1. In-Ga-Zn oxide (amorphous, 2:3:1 metal atomic ratio), O atom (bonded to 1 In, 1 Ga and 1 Zn; 2.89 Å from the defect) at an O vacancy holding one H (charge +1; as H on metal; the missing O was bonded to 1 In, 2 Ga and 1 Zn; nearest metals Ga at 1.8 Å, Zn at 2.2 Å, In at 2.4 Å, Ga at 3.1 Å and Zn at 3.5 Å): LAK on r2SCAN geometries (remark: such values missed their lab check; a learned potential made the glass; includes a lasting rearrangement of the glass) quadrupole coupling C_Q of ¹⁷O 6.33 MHz
2. a-GaZnO (Ga:Zn = 5:1), O atom (bonded to 2 Ga and 1 Zn; 3.31 Å from the defect) at an O vacancy (charge 0; the missing O was bonded to 3 Ga; nearest metals Ga at 1.6 Å, Ga at 1.7 Å, Ga at 2.1 Å, Zn at 2.8 Å and Ga at 3.0 Å): DFT (r2SCAN) (remark: such values missed their lab check; a learned potential made the glass) quadrupole coupling C_Q of ¹⁷O 4.63 MHz, field-gradient asymmetry η 0.41
3. amorphous InGaZnO4 with a low mass density of 4.75 g cm⁻³, O atom (bonded to 2 In and 2 Zn; 3.70 Å from the defect) at interstitial H (charge +1; as a hydroxyl; nearest metals Ga at 2.4 Å, Zn at 2.6 Å, In at 2.7 Å, Ga at 3.2 Å and Zn at 3.3 Å): LAK on r2SCAN geometries (remark: such values missed their lab check; a learned potential made the glass; includes a lasting rearrangement of the glass) quadrupole coupling C_Q of ¹⁷O 2.03 MHz
4. amorphous In-Ga oxide (In:Ga = 2:1), O atom (bonded to 3 In and 1 Ga at 1.87 to 2.39 Å), defect-free, quenched sample 5: DFT (r2SCAN) (remark: such values missed their lab check; a learned potential made the glass) quadrupole coupling C_Q of ¹⁷O 2.17 MHz, field-gradient asymmetry η 0.70